Calculated properties

CuLiP<sub>2</sub>Sr<sub>2</sub> (P-6m2) | r2SCAN | energy separation ΔE to the next valence band: 0.00 eV
IrSSb (Pbca) | r2SCAN | energy separation ΔE to the next valence band: 0.24 eV
C<sub>10</sub>H<sub>16</sub>Br<sub>4</sub>Se (C2/c) | r2SCAN+rVV10 | energy separation ΔE to the next valence band: 0.00 eV
H<sub>6</sub>N<sub>2</sub>Se<sub>4</sub>Zn (P2<sub>1</sub>) | r2SCAN+rVV10 | energy separation ΔE to the next valence band: 0.00 eV
Cl<sub>3</sub>CsInRb (C2/m) | r2SCAN+rVV10 | energy separation ΔE to the next valence band: 1.75 eV
FeRuTe4 (P2/m) | r2SCAN | energy separation ΔE to the next valence band: 0.65 eV
Cl<sub>3</sub>KTc (C2/c) | r2SCAN+rVV10 | energy separation ΔE to the next valence band: 0.00 eV
Ac<sub>2</sub>AlGaO<sub>6</sub> (Fm-3m) | r2SCAN | energy separation ΔE to the next valence band: 0.00 eV
H<sub>3</sub>Y (P6<sub>3</sub>cm) | r2SCAN | energy separation ΔE to the next valence band: 1.66 eV
CdSe<sub>2</sub>Zn (Pnma) | r2SCAN+rVV10 | energy separation ΔE to the next valence band: 0.00 eV
AgBiSe<sub>2</sub> (R-3m) | r2SCAN+rVV10 | energy separation ΔE to the next valence band: 0.44 eV
B3 BeS | r2SCAN | energy separation ΔE to the next valence band: 0.00 eV
CdInSbTe (R3m) | r2SCAN+rVV10 | energy separation ΔE to the next valence band: 0.00 eV
C<sub>10</sub>Cs (Im-3) | r2SCAN | energy separation ΔE to the next valence band: 0.00 eV
B<sub>2</sub>BaKO<sub>6</sub>Y (R3m) | r2SCAN | energy separation ΔE to the next valence band: 0.50 eV
HgKNaS<sub>2</sub> (Cmme) | r2SCAN+rVV10 | energy separation ΔE to the next valence band: 0.05 eV